{"compound": "SnGeIn4Te8", "space_group": "P2/m", "method": "rev-vdW-DF2", "calculated bandgap [eV]": 0.00}